Computed values

[HSE06] Pb5Si3 [Cm]: lowest ω_opt(Γ) (< 0 if imaginary) = 17.87 1/cm